Computed values

We ran r2SCAN+rVV10 on a free-standing brookite TiO2 nanosheet with (001) faces and 6 cation layers (indices defined for lattice constants 9.2, 5.4, 5.1 Å, nothing adsorbed) (remark: not checked against measurements) and found that its γ_surf (mean of both faces) is 1.4 J m⁻² and its magnitude of the vacuum-level offset between the two faces is 0.00 eV. When a (01-16)-oriented surface of Co (cobalt) (P6_3/mmc, no. 194) (unreconstructed (0001) vicinal) is calculated with r2SCAN+rVV10 on rescaled PBEsol geometries (remark: not checked against measurements), the γ_surf is 2.9 J m⁻². In the lab, Co (Fm-3m) shows a mean surface energy of 2.282 J/m² (high temperature, near melting point). We ran PBEsol on r2SCAN+rVV10 geometries on a free-standing (110) film of 8 cation layers cut from zinc blende (F-43m) ZnO (indexed on a 4.5 × 4.5 × 4.5 Å cell, bare) (remark: not checked against measurements) and found that its γ_surf (mean of both faces) is 1.0 J m⁻², its energy above the bulk wurtzite phase (P63mc) is 250.1 meV per cation, its energy of the crystal that it was cut from relative to the bulk wurtzite (P63mc) phase is 13.9 meV per cation and its magnitude of the vacuum-level offset between the two faces is 0.00 eV. We ran LDA on r2SCAN+rVV10 geometries on an isolated slab with 2 metal-atom layers built from bulk P42/nmc ZrO2 in the (101) orientation (reference cell for hkl: 3.6 × 3.6 × 5.2 Å, adsorbate loading per face: 4 H2O per 45 Å²) (remark: the same calculation in r2SCAN+rVV10 missed its lab check) and found that its γ_surf (mean of both faces, relative to the crystal and free H2O at 0 K) is -0.7 J m⁻² and its ΔE per adsorbed H2O with respect to the clean film (negative when adsorption is favored) is -1.440 eV. We ran r2SCAN on r2SCAN+rVV10 geometries on a free-standing (110) film of 5 cation layers cut from polar orthorhombic (Pmn21) HfO2 (indexed on a 3.4 × 5.1 × 3.8 Å cell, with 4 H2O taken up on each face per 47 Å² cell) (remark: the same calculation in r2SCAN+rVV10 missed its lab check) and found that its γ_surf (mean of both faces, relative to the crystal and free H2O at 0 K) is -0.4 J m⁻² and its ΔE per adsorbed H2O with respect to the clean film (negative when adsorption is favored) is -1.310 eV. We ran LDA on r2SCAN+rVV10 geometries on a freestanding (110)-oriented Hf0.5Zr0.5O2 thin film 8 cation layers thick, cut from the ferroelectric orthorhombic Pca2_1 phase (polar c axis, layer-by-layer Hf/Zr ordering, 2 adsorbed H2O per face per 37 Å² surface unit cell) (remark: the same calculation in r2SCAN+rVV10 missed its lab check) and found that its γ_surf (mean of both faces, relative to the crystal and free H2O at 0 K) is 0.0 J m⁻² and its ΔE per adsorbed H2O with respect to the clean film (negative when adsorption is favored) is -2.072 eV. When a freestanding rutile-type SnO2 (P42/mnm) nanosheet with (100) faces and a thickness of 8 cation layers (uncovered surfaces) is calculated with r2SCAN on r2SCAN+rVV10 geometries (remark: not checked against measurements), the γ_surf (mean of both faces) is 1.5 J m⁻², the E − E_bulk(rutile, P42/mnm) is 344.3 meV per cation and the magnitude of the vacuum-level offset between the two faces is 0.01 eV. When the (11-21) Al3 Ni2 surface (P-3m1, no. 164) (outer planes as cut: Al/Al/Ni/Al at depths of 0.0/0.6/0.9/1.2 Å, axes: 4.0 × 4.0 × 4.9 Å) is calculated with rev-vdW-DF2 (remark: not checked against measurements), the γ_surf (at mid-range chemical potentials) is 1.9 J m⁻², the γ_surf (Al-poor limit) is 1.9 J m⁻² and the γ_surf (Al-rich limit) is 1.8 J m⁻².